DFT results

When KUGeO5 [C2/c] is calculated with r2SCAN+U, the mean Bader basin volume (K) is 19.1 Å³, the mean Bader basin volume (U) is 15.6 Å³, the mean Bader basin volume (Ge) is 8.3 Å³ and the mean Bader basin volume (O) is 16.9 Å³.
When CsEuZnSe3 [Cmcm] is calculated with r2SCAN+rVV10, the mean Bader basin volume (Cs) is 38.0 Å³, the mean Bader basin volume (Eu) is 18.4 Å³, the mean Bader basin volume (Zn) is 14.6 Å³ and the mean Bader basin volume (Se) is 37.8 Å³.
We ran r2SCAN+rVV10 on NaScGa2Cl6 [P21/c] and found that its mean Bader basin volume (Na) is 9.0 Å³, its mean Bader basin volume (Sc) is 9.6 Å³, its mean Bader basin volume (Ga) is 22.8 Å³ and its mean Bader basin volume (Cl) is 30.3 Å³.
We ran DFT-r2SCAN on Sr2Zn3Ga [Fmmm] and found that its mean Bader basin volume (Sr) is 20.6 Å³, its mean Bader basin volume (Zn) is 26.3 Å³ and its mean Bader basin volume (Ga) is 30.3 Å³.
When YScRh2 [Fm-3m] is calculated with DFT-r2SCAN, the mean Bader basin volume (Y) is 13.7 Å³, the mean Bader basin volume (Sc) is 10.8 Å³ and the mean Bader basin volume (Rh) is 24.2 Å³.
We ran r2SCAN+rVV10 on Ca3LaTe4 [Cmmm] and found that its mean Bader basin volume (Ca) is 14.8 Å³, its mean Bader basin volume (La) is 24.4 Å³ and its mean Bader basin volume (Te) is 47.3 Å³.
When La4CSe2S [P2/m] is calculated with r2SCAN+rVV10, the mean Bader basin volume (La) is 22.6 Å³, the mean Bader basin volume (C) is 22.6 Å³, the mean Bader basin volume (Se) is 32.6 Å³ and the mean Bader basin volume (S) is 27.5 Å³.
When Zr2ON2 [P1] is calculated with DFT-r2SCAN, the mean Bader basin volume (Zr) is 10.6 Å³, the mean Bader basin volume (O) is 12.6 Å³ and the mean Bader basin volume (N) is 13.4 Å³.
When C9H13NO10 [P-1] is calculated with r2SCAN+rVV10, the mean Bader basin volume (C) is 7.9 Å³, the mean Bader basin volume (H) is 3.1 Å³, the mean Bader basin volume (O) is 16.4 Å³ and the mean Bader basin volume (N) is 13.3 Å³.
We ran DFT-r2SCAN on La3ZnAlS7 [P63] and found that its mean Bader basin volume (La) is 20.9 Å³, its mean Bader basin volume (Zn) is 13.0 Å³, its mean Bader basin volume (Al) is 5.0 Å³ and its mean Bader basin volume (S) is 28.4 Å³.
We ran r2SCAN+rVV10 on C18H15N3O4 [P-1] and found that its mean Bader basin volume (C) is 9.6 Å³, its mean Bader basin volume (H) is 6.3 Å³, its mean Bader basin volume (O) is 15.9 Å³ and its mean Bader basin volume (N) is 12.4 Å³.
We ran DFT-r2SCAN on Sc2NiGa3 [Cm] and found that its mean Bader basin volume (Sc) is 11.6 Å³, its mean Bader basin volume (Ni) is 17.8 Å³ and its mean Bader basin volume (Ga) is 19.7 Å³.
We ran DFT-r2SCAN on Gd5Tc2O12 [C2/m] and found that its mean Bader basin volume (Gd) is 14.6 Å³, its mean Bader basin volume (Tc) is 9.8 Å³ and its mean Bader basin volume (O) is 13.7 Å³.
We ran r2SCAN+rVV10 on K2CaYbBi2 [P-4m2] and found that its mean Bader basin volume (K) is 27.1 Å³, its mean Bader basin volume (Ca) is 16.9 Å³, its mean Bader basin volume (Yb) is 22.8 Å³ and its mean Bader basin volume (Bi) is 71.9 Å³.
We ran DFT-r2SCAN on Ba8Pt3Ag2 [C2/m] and found that its mean Bader basin volume (Ba) is 40.4 Å³, its mean Bader basin volume (Pt) is 45.1 Å³ and its mean Bader basin volume (Ag) is 53.1 Å³.
When C22H28Ag2N4O10S2 [P-1] is calculated with r2SCAN+rVV10, the mean Bader basin volume (Ag) is 23.0 Å³, the mean Bader basin volume (C) is 10.2 Å³, the mean Bader basin volume (O) is 18.4 Å³, the mean Bader basin volume (N) is 12.7 Å³, the mean Bader basin volume (H) is 4.8 Å³ and the mean Bader basin volume (S) is 4.9 Å³.
When Y2Co2Cu [Immm] is calculated with DFT-r2SCAN, the mean Bader basin volume (Y) is 16.4 Å³, the mean Bader basin volume (Co) is 19.4 Å³ and the mean Bader basin volume (Cu) is 18.7 Å³.
We ran DFT-r2SCAN on TaNbB [Cmcm] and found that its mean Bader basin volume (Ta) is 17.6 Å³, its mean Bader basin volume (Nb) is 13.5 Å³ and its mean Bader basin volume (B) is 9.9 Å³.
We ran DFT-r2SCAN on Zr2Si2TeS [P4mm] and found that its mean Bader basin volume (Zr) is 13.9 Å³, its mean Bader basin volume (Si) is 18.1 Å³, its mean Bader basin volume (Te) is 31.6 Å³ and its mean Bader basin volume (S) is 24.0 Å³.
We ran DFT-r2SCAN on ZrFe6Sn6 [P6/mmm] and found that its mean Bader basin volume (Zr) is 15.9 Å³, its mean Bader basin volume (Fe) is 13.2 Å³ and its mean Bader basin volume (Sn) is 21.2 Å³.
When CaRuIrSi2 [I-4m2] is calculated with DFT-r2SCAN, the mean Bader basin volume (Ca) is 12.7 Å³, the mean Bader basin volume (Ru) is 19.9 Å³, the mean Bader basin volume (Ir) is 23.8 Å³ and the mean Bader basin volume (Si) is 13.8 Å³.
When CsBiMgSe3 [P21/m] is calculated with r2SCAN+rVV10, the mean Bader basin volume (Cs) is 38.6 Å³, the mean Bader basin volume (Bi) is 24.3 Å³, the mean Bader basin volume (Mg) is 6.5 Å³ and the mean Bader basin volume (Se) is 40.8 Å³.
When Fr6H5Br [C2/m] is calculated with r2SCAN+rVV10, the mean Bader basin volume (Fr) is 47.3 Å³, the mean Bader basin volume (H) is 20.8 Å³ and the mean Bader basin volume (Br) is 44.9 Å³.
We ran DFT-r2SCAN on Pd4Au7 [P-1] and found that its mean Bader basin volume (Pd) is 15.2 Å³ and its mean Bader basin volume (Au) is 17.2 Å³.
When Ca3Ce2TiAs6 [C2/m] is calculated with DFT-r2SCAN, the mean Bader basin volume (Ca) is 14.2 Å³, the mean Bader basin volume (Ce) is 20.1 Å³, the mean Bader basin volume (Ti) is 11.4 Å³ and the mean Bader basin volume (As) is 33.9 Å³.
We ran r2SCAN+rVV10 on Zn2SbBr [I-42d] and found that its mean Bader basin volume (Zn) is 18.8 Å³, its mean Bader basin volume (Sb) is 38.4 Å³ and its mean Bader basin volume (Br) is 35.1 Å³.
We ran r2SCAN+rVV10 on Ta5Se2 [I4/mmm] and found that its mean Bader basin volume (Ta) is 16.8 Å³ and its mean Bader basin volume (Se) is 23.7 Å³.
We ran r2SCAN+rVV10 on RuS3Cl8 [P-1] and found that its mean Bader basin volume (Ru) is 13.5 Å³, its mean Bader basin volume (S) is 18.1 Å³ and its mean Bader basin volume (Cl) is 27.7 Å³.
When silver hexafluoroaluminate (Ag3AlF6) [P21/c] is calculated with DFT-r2SCAN, the mean Bader basin volume (Ag) is 18.1 Å³, the mean Bader basin volume (Al) is 3.0 Å³ and the mean Bader basin volume (F) is 12.5 Å³.
When Y2OSe2 [Ibam] is calculated with DFT-r2SCAN, the mean Bader basin volume (Y) is 14.4 Å³, the mean Bader basin volume (O) is 13.7 Å³ and the mean Bader basin volume (Se) is 32.0 Å³.
When Sc5HfIn2 [Pbam] is calculated with DFT-r2SCAN, the mean Bader basin volume (Sc) is 15.6 Å³, the mean Bader basin volume (Hf) is 30.6 Å³ and the mean Bader basin volume (In) is 37.3 Å³.
When La2MnCuAs2O2 [P-4m2] is calculated with DFT-r2SCAN, the mean Bader basin volume (La) is 19.8 Å³, the mean Bader basin volume (Mn) is 13.2 Å³, the mean Bader basin volume (Cu) is 14.6 Å³, the mean Bader basin volume (As) is 27.5 Å³ and the mean Bader basin volume (O) is 13.4 Å³.